[rev-vdW-DF2] SiH2Cl2 adsorbed on Si-terminated PtSi(011) (axes b < a < c) precovered with 3.8 CH3 per nm², 1.58 nm² cell: adsorbate net charge from Bader charge analysis = -0.06 e, adsorbate-induced work function change = 0.32 eV, highest harmonic vibrational frequency of the adsorbate = 2218 cm⁻¹